First-principles data

| Crystal | Space group | Theory | Volume [Å³/atom] |
|---|---|---|---|
| Nb4TiN5 | Amm2 | r2SCAN meta-GGA | 10.6 |